Compound  Space group  Functional  Result
MgAl2Se4  I-4  DFT-PBEsol  lowest optical phonon frequency at Γ (imaginary shown as negative) 78.81 cm-1; relative permittivity εr (electronic contribution, averaged over directions) 5.703; n∞ (orientational average) 2.388; birefringence (ne − no) 0.037
tetragonal K2RbNaOI2  I4mm  DFT-PBEsol  K0 15 GPa